First-principles data

| crystal | system | theory | remark | minimum principal value of the onsite force-constant tensor Φ$_{ii}$ of the tungsten atom [eV/Å²] | intermediate principal value of the onsite force-constant tensor Φ$_{ii}$ of the tungsten atom [eV/Å²] | on-site spring constant k$_{max}$ of tungsten in the direction of greatest stiffness [eV/Å²] |
|---|---|---|---|---|---|---|
| 4H-SiC | W dopant on a C site, 4H, C(h) site, q = +2, W off-site in an interstitial-vacancy-like geometry | DFT-PBEsol | from a small supercell, whose images affect the defect strongly | 22.2 | 37.8 | 39.5 |